DFT-r2SCAN predicts that an H atom (of a hydroxyl; nearest O at 0.983 and 1.77 Å; its O has Zn at 1.96 Å (which has 4 O), In at 2.17 Å (6 O)) at interstitial H (charge +1; as a hydroxyl; nearest metals Zn at 2.3 Å, Ga at 2.4 Å, In at 2.5 Å, In at 2.8 Å and Zn at 3.0 Å) in a-InGaZnO4 (cooling rate 3 K/ps) (remark: such values missed their lab check, which had only other elements; a learned potential made the glass; includes a lasting rearrangement of the glass) has a quadrupole coupling C_Q of ²H of 0.233 MHz and a field-gradient asymmetry η of 0.06.